Q: What does PBEsol give for trigonal Y2CN2O2 [P-3m1] (shear strain of +2.25% between the [11-20] and [1-100] directions)?
A: The energy relative to the unstrained cell is 1.046 meV/atom and the shear stress is 1.089 GPa.